Calculated properties

According to rev-vdW-DF2, the band of the Si-O stretch of O bonded to Mo and Si (one mode per cell) at the reacting site after the step MoO2Cl2 → MoO2Cl* + Cl* on p(2×2) asymmetric-dimer phase of bare Si(100) (cell area 1.2 nm²) (remark: the product may have lower forms) has a harmonic frequency of 730 cm⁻¹.